Computed values

* one oxygen atom introduced into the amorphous Ta50C25N25 structure, averaged over cells, excluding ZPE: DFT-r2SCAN (remark: not checked against measurements; a saddle's energy may be too low, if the glass itself settled; a most stable site has a host atom moved to another place, and a lower one may have been missed; for H in metallic glasses such barriers are mostly above the measured ones; a learned potential made the glass) Ea for diffusion 2.46 eV
* elementary step HF* → F* + H* on O/Rh(111) (O precoverage 11.9 nm⁻²), supercell area of 1.01 nm²: harmonic transition-state theory on r2SCAN+rVV10//rev-vdW-DF2 (remark: the same calculation in rev-vdW-DF2 missed its lab check on clean surfaces' barriers; the slab's lower magnetic state isn't used) log10 kf(200 °C) in s⁻¹ 2.0, log10 kf(300 °C) in s⁻¹ 3.7, log10 kf(400 °C) in s⁻¹ 4.8, log10 of the reverse rate constant in s⁻¹ at 300 °C, per site at unit coverages 9.4, log10(sr) at 300 °C, with sr the reactive sticking coefficient without blocking by the layer -8.4